Calculated properties

| Formula | Symmetry | Case | Functional | Remark | ρ_res [uOhm cm] | Specific residual resistivity of the defects ρ0/c [μΩ cm per % of sites] |
|---|---|---|---|---|---|---|
| cubic hafnium nitride | No. 225 | randomly placed S atoms on N sites, N-site fraction 6%, overall site fraction 2.9/100, no phonons, direction-averaged | r2SCAN + Kubo-Greenwood on PBEsol geometries | not checked against measurements | 9.4 | 3.3 |